Q: What does ωB97X-D3(BJ) give for the gas-phase abstraction Ir(EtCp)(CO)2 + OH → Ir(cyclo[C(CHCH3)CHCHCHCH])(CO)2 + H2O?
A: The Ir Hirshfeld charge (first product) is 0.05 e, the interatomic distance R(O-H) of the newly created bond in the second product is 0.96 Å, the O-H Mayer BO (bond formed, product 2) is 1.00 and the charge on the oxygen centre in the second product by Hirshfeld partitioning is -0.33 e.